transition-state theory on optB88-vdW//r²SCAN+rVV10 run on bare Cu(111) slab, reaction RuO4 → RuO3* + O* at a full inhibitor layer of HCOOH (bound by HCOOH → CHO2* + ½ H2; 6.7 per nm²), less one molecule per cell,, in-plane cell area 1.48 nm², pressure of the gas 10 Pa (remark: not checked against measurements; from a constrained structure, not a true saddle; its electronic state is in doubt; the inhibitors move aside, over an unknown barrier; with estimated vibrations) finished: Arrhenius activation energy of the reaction from the adsorbed state at 250 °C = 1.04 eV, log10 of the rate constant from the adsorbed state in s⁻¹ at 250 °C = 3.1, log10 of the back-reaction rate constant in s⁻¹ at 250 °C = 2.8, log10 of the site-normalised forward rate (s⁻¹) at 250 °C, reverse step neglected = 3.1
r²SCAN + defect scattering theory run on Cu2Al3 (P-3m1, #164), O(i) (remark: not checked against measurements) finished: direction-averaged residual resistivity per atomic percent in the dilute limit = 20.2 μΩ cm per at.%, specific residual resistivity along the a axis (dilute limit) = 18.5 μΩ cm per at.%, specific residual resistivity along the c axis (dilute limit) = 23.6 μΩ cm per at.%
r²SCAN+rVV10 run on 2×1-reconstructed Si(001), otherwise H-terminated, reaction NH3(g) → NH2* + H* (dissociative adsorption) at the two atoms of one dimer (bare Si and bare Si), 2.36 nm² supercell finished: new N-Si bond length in the product = 1.73 Å, new H-Si bond length in the product = 1.50 Å
HSE06 on r²SCAN geometries run on amorphous In-Ga mixed oxide with a molar In-to-Ga ratio of 3:1, O atom (bonded to 2 In and 1 Ga at 1.85 to 2.25 Å), defect-free, melt-quenched sample 3 (remark: such values missed their lab check; a learned potential made the glass; the sign means little, as η is near 1) finished: oxygen-17 quadrupolar coupling C_Q = -3.41 MHz
harmonic transition-state theory on rev-vdW-DF2 run on SiHF3_ad → SiF3_ad + H_ad on RhSi(011) (MnP-type, Si-terminated, axes b < a < c) (remark: this method missed its lab check on barriers; the saddle is mainly another motion than the bond's breaking) finished: log10 of the forward rate coefficient in s⁻¹ at 200 °C = 11.4, log10 of the forward rate coefficient in s⁻¹ at 300 °C = 11.4, log10 of the forward rate coefficient in s⁻¹ at 400 °C = 11.4, log10 of the site-normalized backward rate constant in s⁻¹ at unit coverages, 300 °C = 4.2, log₁₀ of the surface reaction probability per collision from the gas phase at 300 °C = -1.9
harmonic transition-state theory on optB88-vdW//rev-vdW-DF2 run on *CoH(PF3)4 → *Co(PF3)4 + *H on CoSi2(111) (Si-terminated) (remark: the same calculation in rev-vdW-DF2 missed its lab check on barriers; the surface itself rearranges) finished: log10 of the site-normalized backward rate constant in s⁻¹ at unit coverages, 300 °C = 9.5
ωB97M-V//r²SCAN+rVV10 run on aminated (001) monoclinic HfO2 covered by 3.8 bridging NH2 and 3.8 bridging OH per square nanometre, etch step *Hf + *OH + HCl(g) + H2O(g) → *Hf-Cl + H2O(g) + H2O(g) (HCl turning OH into H2O, with H2O as the proton's relay), 1.06 nm² supercell (remark: not checked against measurements; a barrierless path may exist; the surface is metastable, as it has a lower form) finished: ΔE‡ relative to the adsorbed state = 0.08 eV, ETS relative to the separated reactants = -0.63 eV
r²SCAN+rVV10 run on Y/Ta co-substituted Pca2₁ HfO2 (Y on 6.25% of cation sites, Ta on 6.25% of cation sites), coherently strained (001) film, 0% biaxial, disorder represented by one Hf28Y2Ta2O64 quasirandom cell, single ferroelectric domain, 1-axis long, 3-axis parallel to the fluorite-referenced polarization (remark: not checked against measurements) finished: stiffness coefficient C11 = 397 GPa, stiffness coefficient C22 = 410 GPa, stiffness coefficient C33 = 396 GPa, stiffness coefficient C23 = 133 GPa, stiffness coefficient C13 = 118 GPa, stiffness coefficient C12 = 154 GPa
r2SCAN run on monoclinic ZrO2, Sc(Zr), defect charge of -1 finished: Q_Zr (Bader, single atom at r = 3.5 Å from the defect centre) = 2.66 e, Q_Zr (Bader, single atom at r = 3.6 Å from the defect centre) = 2.65 e, Q_O (Bader, single atom at r = 3.6 Å from the defect centre) = -1.30 e, Q_Zr (Bader, single atom at r = 3.9 Å from the defect centre) = 2.65 e
r²SCAN+rVV10 run on bare Ge(100), with buckled dimers (p(2×2)), surface Ge atom (bonded to 3 Ge, and to Al of the adsorbate; 0.2 Å below the adsorbate-free surface's top heavy atom; one of 2 alike) beside reacted AlMe2Cl (split into CH3AlCl (on Ge) and CH3 (on Ge)), coverage 0.78 per nm² (remark: other products may be lower) finished: smallest bond length d(Ge–Ge) = 2.47 Å, longest Ge–Ge bond = 2.51 Å, Ge(surface)-Al(adsorbate) bond distance = 2.57 Å
RPA@PBEsol//r²SCAN+rVV10 run on H2S on p(2×1)-O/W(110), 0.5 ML O in threefold hollows, associative (non-dissociative) adsorption at 0.88 nm⁻² (remark: not checked against measurements; at best metastable, as a reacted form is lower in r2SCAN+rVV10) finished: electronic adsorption energy ΔE_ads, exothermic negative = -0.60 eV
ωB97M-V//ωB97X-D3(BJ) run on gaseous Ir(hfac)(C2H4)2⁺, cation of: bis(ethylene)(hexafluoroacetylacetonato)iridium finished: ground-state 2S + 1 value = 2
r²SCAN+rVV10//rev-vdW-DF2 run on reaction Ni(dmap)2* + H* → Ni(dmap)* + Hdmap* on Si-terminated NiSi2(111), Hdmap: 1-dimethylamino-2-propanol, dmap: 1-dimethylamino-2-propoxide (remark: this method puts whole depositions too far uphill) finished: ΔE_rxn (species adsorbed separately) = -2.30 eV
r²SCAN+rVV10 run on bare Ru(0001) slab, (2,4-dimethylpentadienyl)(ethylcyclopentadienyl)ruthenium adsorbed on a full inhibitor layer of trimethoxy(propyl)silane (bound by Si(nPr)(OMe)3 → SiC6H15O3* + ½ H2; 1.9 per nm²), less one molecule per cell,, surface cell area 1.57 nm² (remark: not checked against measurements) finished: molecular E_ads, negative for exothermic adsorption = -1.25 eV
RPBE on rescaled r²SCAN geometries run on AuAl2 (Fm-3m), N trapped at a vacancy of Au (remark: not checked against measurements) finished: base-10 logarithm of the number of vacancies per host atom needed to bind half of the nitrogen atoms at 100 °C = -27.4, base-10 logarithm of the number of vacancies per host atom needed to bind half of the nitrogen atoms at 400 °C = -15.2, base-10 logarithm of the number of vacancies per host atom needed to bind half of the nitrogen atoms at 800 °C = -9.5
r²SCAN-D4//ωB97X-D3(BJ) run on gas-phase ion-pair formation e⁻ + Ge(OH)(hfac) → Ge(OH)⁺ + hfac⁻ + e⁻, hfac: hexafluoroacetylacetonato (remark: not checked against measurements) finished: thermodynamic energy threshold E_thr at 0 K = 7.17 eV
r²SCAN+rVV10 run on hydrogenated amorphous silicon carbon nitride (SiCN:H) with 39 at.% H (model composition Si36N22C28H54), reaction Si-N + CH3OH → Si-OCH3 + H-N of one molecule with one Si-N bond, for one typical Si–N bond of length 1.72 Å, Si bound to 2 N and 2 C, departing N bound to 3 Si, Si–N–Si angles of 113° and 121° to this bond (remark: this method missed its lab check on reaction energies; the glass is a bond-switching model; the attacked bond doesn't fully break) finished: product-state energy with the free molecule plus empty glass as the zero of energy (negative = more stable) = 1.24 eV
r²SCAN-D4//ωB97X-D3(BJ) run on gas-phase dissociative ionization e⁻ + AlH(OiPr) → Al(OiPr)⁺ + H + 2 e⁻ (remark: not checked against measurements) finished: thermodynamic energy threshold E_thr at 0 K = 9.97 eV
rev-vdW-DF2 run on elementary step CH2* + O* → CH* + OH* on Mo(110) finished: length of the breaking C-H bond in the transition state = 1.57 Å, length of the forming H-O bond in the transition state = 1.24 Å, rigid-slab imaginary frequency at the first-order saddle point, given as a positive number = 1448 cm-1, net Bader charge of the adsorbate at the transition state = -1.69 e, ZPE correction to the forward barrier = -0.09 eV
r2SCAN run on Ru_i in amorphous HfO2, charge state +4, averaged over the lowest-energy site in each cell (remark: a learned potential made the glass) finished: Ru Bader charge = 1.81 e, total spin magnetic moment = 2 μ_B
r²SCAN+rVV10 run on clean GaAs(110) with adsorbed SiH4, associative (non-dissociative) adsorption at 0.74 nm⁻² (remark: this method missed its lab check) finished: electronic adsorption energy ΔE_ads, exothermic negative = -0.35 eV
HSE06 run on tetragonal (P42/nmc) ZrO2 with uncompensated vacancies on 4.69% of the O sites, stress-free, Zr32O61 cell (remark: not checked against measurements) finished: shortest lattice parameter of the pseudocubic cell = 5.066 Å, median of the three pseudocubic lattice parameters = 5.067 Å, pseudocubic long-axis length = 5.182 Å
r²SCAN-D4//ωB97X-D3(BJ) run on the gas-phase dissociative ionization e⁻ + Se(NH2)2 → Se(NH2)⁺ + NH2 + 2 e⁻ (remark: not checked against measurements) finished: thermodynamic energy threshold E_thr at 0 K = 10.74 eV
B2GP-PLYP-D3(BJ)//ωB97X-D3(BJ) run on PF3⁻ + Cu DEA channel of gaseous Cu(PF3) (remark: not checked against measurements) finished: thermodynamic energy threshold E_thr at 0 K = 0.68 eV
optB88-vdW//rev-vdW-DF2 run on surface reaction CH3CH2CH2CH3_ads → CH3CH2CH2CH2_ads + H_ads on single-crystal Rh(111) (remark: the same calculation in rev-vdW-DF2 missed its lab check) finished: energy barrier for the surface reaction from the adsorbed initial state = 0.74 eV, Ea,app (from the gas-phase reactant) = 0.08 eV
LC-ωPBE-D3(BJ)/SMD//B3LYP-D4 run on oxidation of the Ge-Si bond in the SiGe cluster model Ge(OH)3-SiH3 by aqueous peracetic acid, 3 more waters included explicitly, 1 mol dm⁻³ etchant, oxidation proceeds stepwise (remark: this method missed its lab check; in ωB97M-V/SMD it lies below a neighboring minimum, so is no barrier from that side) finished: free energy at 25 °C of the third activated complex (cleavage of the Ge-Si bond) with the separated reactants taken as zero = 85.4 kJ mol⁻¹
transition-state theory on r²SCAN+rVV10 run on amorphous Si40O70 cell representing SiOₓ at x = 1.75, reaction Si-Si + HF → Si-F + H-Si of one molecule with one Si-Si bond, representative site, bond length 2.32 Å, first shell of attacked Si: 3 O + 1 Si, first shell of leaving Si: 2 O + 2 Si at 106°, 106°, 117° to the bond (remark: not checked against measurements; the glass is a bond-switching model; other bonds change too; no tunnelling or back reaction) finished: base-10 logarithm of the ZPE-inclusive rate prefactor in s⁻¹ at 900 °C = 13.2
r2SCAN run on an O vacancy near the interface of SiO2 on relaxed Si0.25Ge0.75(001), 0.1 Å into the Si0.25Ge0.75 from interface 1, total charge 0, reaction: Si-Si + H2 → Si-H + H-Si (remark: one path at one site in one model; the reactants have a lower arrangement; not checked against measurements) finished: forward activation energy = 1.50 eV, total-energy change from initial to final state = -0.18 eV
r²SCAN-D4//ωB97X-D3(BJ) run on formation of the V(NH2)3⁺/NH2⁻ ion pair in electron collisions with free V(NH2)4 molecules (remark: not checked against measurements) finished: thermodynamic energy threshold E_thr at 0 K = 9.49 eV
r²SCAN + Boltzmann transport with a constant relaxation time run on Pt5AgP (P4/mmm), r2SCAN structure (remark: this method missed its lab check on Hall coefficients for a constant mean free path; the lattice has imaginary phonons at 295 K in one or more functionals; the mean Hall coefficient's sign depends on the scattering that is assumed) finished: 295 K ordinary Hall coeff. (low field, B along a, − for electrons, + for holes) = -0.235 ×10⁻¹⁰ m³/C, normal Hall coefficient at 295 K in a weak magnetic field parallel to c (negative for n-type conduction) = -1.22 ×10⁻¹⁰ m³/C, orientationally averaged weak-field ordinary Hall coefficient at 295 K = -0.562 ×10⁻¹⁰ m³/C
r2SCAN run on Rb2Zn5Sb4 (Cmcm, #63), crystal structure from r2SCAN, cell edges b, a, c in order of increasing length (remark: without dispersion, so weakly bound layers or chains may lie too far apart; its Fermi surface is small, so slight doping could change this greatly; it has a gap, or nearly one, in some functional, so may be no metal) finished: ρλ along the a axis at constant λ = 411 ×10⁻¹⁶ Ω m², ρ₀λ product along b (constant mean free path approximation) = 940 ×10⁻¹⁶ Ω m², resistivity–mean free path product for transport along c, constant-λ approximation = 654 ×10⁻¹⁶ Ω m², ρ0λ from the directionally averaged conductivity in the constant-mean-free-path approximation = 597 ×10⁻¹⁶ Ω m²
r²SCAN on r²SCAN+rVV10 geometries run on non-crystalline Al2O3 carrying 7.2 OH per nm² of surface, surface O atom (bonded to 3 Al; 3.3 Å below the adsorbate-free surface's top heavy atom) beside intact adsorbed CF2, adsorbed at an areal density of 0.90/nm² (remark: one small patch, and a learned potential made the glass; the surface is metastable, as it has a lower form; at best metastable, as a reacted form is lower; a bond of the surface opens) finished: ground-state Bader charge of O = -1.67 e, final-state Bader charge of O, including the core-hole charge = -0.95 e